Calculated properties

Co4PtAl3 (space group No. 99) by PET-OMat-S (machine-learned potential) => enthalpy of formation -0.32 eV per atom
Mg2Hg3Zn2Te7 (space group No. 160) by r2SCAN => enthalpy of formation -0.52 eV per atom
Fe2Te3O12 (space group P21/c) by HSE06 (remark: not the ground state) => enthalpy of formation -0.95 eV per atom
Ga2Al3N3P2 (space group No. 160) by SevenNet-0 (machine-learned potential) => enthalpy of formation -0.57 eV per atom
ordered Fe2CoSn0.25Ge0.75 (space group No. 215) by PBEsol => enthalpy of formation -0.14 eV per atom
Ti2Ru2CoCuAl2 (space group No. 82) by HSE06 (remark: doubtful: it includes the strain energy of another functional's geometry) => enthalpy of formation -0.69 eV per atom
AgAuS (space group C2/c) by PBEsol+D3(BJ) (remark: doubtful: it includes the strain energy of another functional's geometry) => enthalpy of formation 0.06 eV per atom
HfMoNiGa5 (space group Pmm2) by SevenNet-l3i5 (machine-learned potential) => enthalpy of formation -0.27 eV per atom
TiPtAu7 (space group No. 44) by PBEsol (remark: doubtful: it relaxed to a cell whose proportions differ from the given one's by over 8%) => enthalpy of formation -0.14 eV per atom
CuBiTe2 (space group No. 122) by LDA => enthalpy of formation 0.14 eV per atom [observed: CuBiTe2 (phase not stated): formation enthalpy -61.3 kJ/mol, or -0.159 eV/atom (298 K, EMF)]
Fr3CuAg2As2 (space group C2/m) by PBEsol => enthalpy of formation -0.25 eV per atom
LaMnRuP2 (space group No. 22) by PBEsol => enthalpy of formation -1.05 eV per atom
V2Mo2SeTe7 (space group P3m1) by LDA (remark: doubtful: it includes the strain energy of another functional's geometry) => enthalpy of formation -0.33 eV per atom
KGaTe2 (space group I-42d) by MS0 => enthalpy of formation -0.72 eV per atom
quadruple perovskite YCr4Cu3O12 by r²SCAN+rVV10 (remark: doubtful) => enthalpy of formation -2.08 eV per atom
Sr2CuGa (space group R3m) by PET-OMat-S (machine-learned potential) => enthalpy of formation -0.25 eV per atom
Rh3Al (space group No. 59) by r2SCAN => enthalpy of formation -0.49 eV per atom
ordered Rb0.5Cs2.5As (space group No. 156) by MACE-MPA-0 (machine-learned potential) => enthalpy of formation -0.25 eV per atom
MgRhNiIn (space group No. 216) by PET-OMat-S (machine-learned potential) => enthalpy of formation -0.35 eV per atom
Fe4Co3Mn (space group No. 139) by MACE-MPA-0 (machine-learned potential) => enthalpy of formation 0.01 eV per atom
Zr3Si5C8 (space group No. 156) by SCAN (remark: doubtful: it includes the strain energy of another functional's geometry) => enthalpy of formation -0.11 eV per atom
CoIrAl2Cu2 (space group No. 12) by LDA (remark: doubtful: it includes the strain energy of another functional's geometry) => enthalpy of formation -0.26 eV per atom
TaMo2PtSe8 (space group No. 10) by HSE06 (remark: doubtful: it includes the strain energy of another functional's geometry) => enthalpy of formation -0.46 eV per atom
ZnPb2Sn3Te5Se (space group No. 8) by PBEsol => enthalpy of formation -0.30 eV per atom
LaGaO3 (space group Imma) by r2SCAN => enthalpy of formation -3.02 eV per atom
Ta6InBi (space group No. 200) by PET-MAD-S 1.6 (machine-learned potential) => enthalpy of formation 0.08 eV per atom
Pb4Po3Te (space group Pm-3m) by optB88-vdW => enthalpy of formation -0.32 eV per atom
CrFe2ZnN (space group No. 123) by LDA (remark: doubtful: it includes the strain energy of another functional's geometry) => enthalpy of formation -0.42 eV per atom
Ce3Pt4Ge2Si2 (space group No. 71) by MS-B86bl (remark: doubtful: it includes the strain energy of another functional's geometry) => enthalpy of formation -1.07 eV per atom
YIr2P2 (space group No. 129) by LDA => enthalpy of formation -1.09 eV per atom
ZnSc2GeO6 (space group P-3m1) by rev-vdW-DF2 => enthalpy of formation -2.38 eV per atom
TiNb5B3 (space group No. 146) by PBEsol => enthalpy of formation -0.29 eV per atom